Computed values

Within DFT-r2SCAN, tetragonal Ga4PdRu2 (I4/mmm, tetragonal) is found to have a volume-normalised absorption cross-section of a small spherical particle in water over 400–700 nm of 19 μm²/μm³ and a volume-normalised absorption cross-section of a small spherical particle in water over 700–1350 nm of 7.1 μm²/μm³. Within DFT-r2SCAN, orthorhombic In2Au2Sr (Pnma, orthorhombic) is found to have a volume-normalised absorption cross-section of a small spherical particle in water over 400–700 nm of 25 μm²/μm³ and a volume-normalised absorption cross-section of a small spherical particle in water over 700–1350 nm of 4.1 μm²/μm³. Within r2SCAN+rVV10, monoclinic Bi2In2Ba2P (C2/m, monoclinic) is found to have a volume-normalised absorption cross-section of a small spherical particle in water over 400–700 nm of 21 μm²/μm³ and a volume-normalised absorption cross-section of a small spherical particle in water over 700–1350 nm of 5.1 μm²/μm³. NbAuZn (I4mm) was studied in DFT-r2SCAN, where its volume-normalised absorption cross-section of a small spherical particle in water over 400–700 nm equals 15 μm²/μm³ and its volume-normalised absorption cross-section of a small spherical particle in water over 700–1350 nm equals 5.3 μm²/μm³. Within DFT-r2SCAN, monoclinic Ga8Pt3La3 (C2/m, monoclinic) is found to have a volume-normalised absorption cross-section of a small spherical particle in water over 400–700 nm of 14 μm²/μm³ and a volume-normalised absorption cross-section of a small spherical particle in water over 700–1350 nm of 4.1 μm²/μm³. filled skutterudite Pt4NdGe12 was studied in DFT-r2SCAN, where its volume-normalised absorption cross-section of a small spherical particle in water over 400–700 nm equals 12 μm²/μm³ and its volume-normalised absorption cross-section of a small spherical particle in water over 700–1350 nm equals 6.1 μm²/μm³. Within r2SCAN+rVV10, trigonal PuICl (P3m1, trigonal) is found to have a volume-normalised absorption cross-section of a small spherical particle in water over 400–700 nm of 8.1 μm²/μm³ and a volume-normalised absorption cross-section of a small spherical particle in water over 700–1350 nm of 15 μm²/μm³. tetragonal Ga2PdNiCa (I-4m2, tetragonal) was studied in DFT-r2SCAN, where its volume-normalised absorption cross-section of a small spherical particle in water over 400–700 nm equals 24 μm²/μm³ and its volume-normalised absorption cross-section of a small spherical particle in water over 700–1350 nm equals 4.7 μm²/μm³. Within DFT-r2SCAN, orthorhombic GaSr2Si3 (Fmmm, orthorhombic) is found to have a volume-normalised absorption cross-section of a small spherical particle in water over 400–700 nm of 18 μm²/μm³ and a volume-normalised absorption cross-section of a small spherical particle in water over 700–1350 nm of 11 μm²/μm³. Within DFT-r2SCAN, monoclinic Ir2Ni2Ti3 (C2/m, monoclinic) is found to have a volume-normalised absorption cross-section of a small spherical particle in water over 400–700 nm of 8.9 μm²/μm³ and a volume-normalised absorption cross-section of a small spherical particle in water over 700–1350 nm of 3.4 μm²/μm³. Within DFT-r2SCAN, tetragonal Pt2FeHf (P4/mmm, tetragonal) is found to have a volume-normalised absorption cross-section of a small spherical particle in water over 400–700 nm of 9.4 μm²/μm³ and a volume-normalised absorption cross-section of a small spherical particle in water over 700–1350 nm of 3.6 μm²/μm³. Within DFT-r2SCAN, Mg2Zr3Au3 (P63/mcm) is found to have a volume-normalised absorption cross-section of a small spherical particle in water over 400–700 nm of 17 μm²/μm³ and a volume-normalised absorption cross-section of a small spherical particle in water over 700–1350 nm of 4.0 μm²/μm³.